First-principles data

Q: What does r2SCAN+U give for TlGa2NpBr6 (P21/c)?
A: The VBM offset between the two spin channels is 0.50 eV and the opposite-spin CBM relative to the overall CBM is 0.32 eV.

Q: What does r2SCAN+U give for monoclinic Li4FeTeO6 (C2)?
A: The VBM offset between the two spin channels is 0.96 eV and the opposite-spin CBM relative to the overall CBM is 0.11 eV.

Q: What does r2SCAN+rVV10 give for orthorhombic Cr2S2BrCl (Pmm2)?
A: The VBM offset between the two spin channels is 0.39 eV and the opposite-spin CBM relative to the overall CBM is 1.01 eV.

Task: estimate the r2SCAN+rVV10 result for monoclinic Rb3UNp2S6 (C2/m).
Answer: VBM offset between the two spin channels 2.68 eV and opposite-spin CBM relative to the overall CBM 0.48 eV

Q: What does r2SCAN+U+rVV10 give for Ag2MnCl6 (R-3)?
A: The VBM offset between the two spin channels is 0.01 eV and the opposite-spin CBM relative to the overall CBM is 1.94 eV.

Task: estimate the r2SCAN+U result for monoclinic Li2V3Si3O10 (C2/c).
Answer: VBM offset between the two spin channels 0.01 eV and opposite-spin CBM relative to the overall CBM 0.22 eV

Q: What does r2SCAN+U give for Na3CeI6 (C2)?
A: The VBM offset between the two spin channels is 0.59 eV and the opposite-spin CBM relative to the overall CBM is 0.88 eV.

Task: estimate the r2SCAN+U result for trigonal RbNaUBr6 (P-31c).
Answer: VBM offset between the two spin channels 0.87 eV and opposite-spin CBM relative to the overall CBM 1.00 eV

Q: What does r2SCAN+rVV10 give for triclinic C24H24Cl2CuN8O10 (P-1)?
A: The VBM offset between the two spin channels is 0.03 eV and the opposite-spin CBM relative to the overall CBM is 0.65 eV.

Task: estimate the r2SCAN+U result for monoclinic Li4MnPdO6 (C2).
Answer: VBM offset between the two spin channels 0.04 eV and opposite-spin CBM relative to the overall CBM 0.16 eV

Task: estimate the r2SCAN result for orthorhombic Eu2ScNbO7 (Imma).
Answer: VBM offset between the two spin channels 0.43 eV and opposite-spin CBM relative to the overall CBM 2.71 eV

Q: What does r2SCAN+U give for monoclinic Fr2NaVF6 (C2/m)?
A: The VBM offset between the two spin channels is 3.33 eV and the opposite-spin CBM relative to the overall CBM is 1.25 eV.

Q: What does r2SCAN+U give for monoclinic Cs2TlPu3O12 (C2/m)?
A: The VBM offset between the two spin channels is 0.71 eV and the opposite-spin CBM relative to the overall CBM is 0.43 eV.

Q: What does r2SCAN+U give for tetragonal La2Mo2O7 (I41/a)?
A: The VBM offset between the two spin channels is 2.18 eV and the opposite-spin CBM relative to the overall CBM is 1.34 eV.

Task: estimate the r2SCAN result for Al2AmCmO6 (Imm2).
Answer: VBM offset between the two spin channels 1.12 eV and opposite-spin CBM relative to the overall CBM 2.68 eV

Q: What does r2SCAN+rVV10 give for monoclinic PuI2Cl6 (C2/c)?
A: The VBM offset between the two spin channels is 0.00 eV and the opposite-spin CBM relative to the overall CBM is 1.23 eV.

Q: What does r2SCAN give for cubic double perovskite Ba2YbTaO6?
A: The VBM offset between the two spin channels is 0.44 eV and the opposite-spin CBM relative to the overall CBM is 2.57 eV.

Task: estimate the r2SCAN+rVV10 result for tetragonal K2NbCl6 (P4/mnc).
Answer: VBM offset between the two spin channels 2.58 eV and opposite-spin CBM relative to the overall CBM 0.44 eV

Q: What does r2SCAN give for hexagonal EuLuSi4N7 (P63mc)?
A: The VBM offset between the two spin channels is 2.50 eV and the opposite-spin CBM relative to the overall CBM is 0.25 eV.

Q: What does r2SCAN+U give for triclinic Rb2Cu3PuF12 (P-1)?
A: The VBM offset between the two spin channels is 0.17 eV and the opposite-spin CBM relative to the overall CBM is 0.51 eV.

Task: estimate the r2SCAN+rVV10 result for EuInCl3 (Cmcm).
Answer: VBM offset between the two spin channels 2.85 eV and opposite-spin CBM relative to the overall CBM 0.17 eV

Task: estimate the r2SCAN result for La2MgRhO6 (P21/c).
Answer: VBM offset between the two spin channels 0.18 eV and opposite-spin CBM relative to the overall CBM 2.31 eV

Q: What does r2SCAN+U give for cubic spinel CoFe2O4?
A: The VBM offset between the two spin channels is 0.84 eV and the opposite-spin CBM relative to the overall CBM is 2.23 eV.

Task: estimate the r2SCAN+rVV10 result for C7H5FN3S4 (P-421m).
Answer: VBM offset between the two spin channels 0.65 eV and opposite-spin CBM relative to the overall CBM 1.02 eV